Within derived from the RPA on formation and cohesion (on r2SCAN's orbitals), ScBC (No. 194) is found to have a heat released on formation per unit weight in the random phase approximation of 2.740 kJ/g.
Within r2SCAN+rVV10, a (011) slab of CoSeO4·5H2O (No. 2) is found to have an IP of 5.37 eV.
Within r²SCAN, Cs3OCl (No. 62) is found to have a bulk modulus of 16 GPa.
Sr3Ni2Cu4P6 (Immm) was studied in r²SCAN, where its bulk modulus equals 84 GPa.
A (001) slab of SrDy2O4 (No. 62) was studied in r²SCAN, where its surface energy γ equals 1.02 J/m².
Within r²SCAN, CdBeO2 (No. 122) is found to have a bulk modulus of 154 GPa.
Within a learned potential, quasi-harmonic to first order, on a structure that the potential relaxed and DFT didn't, YMnO3 (P63cm) is found to have a mean linear thermal expansivity at 300 K calculated with a machine-learned force field (MLFF) of 7.8 10⁻⁶/K, an average coefficient of linear thermal expansion between 300 and 1000 K from a machine-learned interatomic potential of 9.2 10⁻⁶/K, a Grüneisen γ (300 K, ML potential) of 1.48, a thermal pressure coefficient at 300 K from a machine-learning potential of 3.86 MPa/K, an axial thermal expansivity along a at T = 300 K using a machine-learned force field of 11.3 10⁻⁶/K and a MLIP-predicted axial thermal expansion coefficient α_b at 300 K of 11.3 10⁻⁶/K.
Y5Al3C4 (P4/mbm) was studied in r²SCAN, where its crystal density equals 4.56 g/cc, its energy relative to competing phases equals 8 meV/atom, its crystal binding energy relative to isolated atoms equals 5.68 eV/atom and its density of states at the Fermi level equals 0.35 per eV per atom.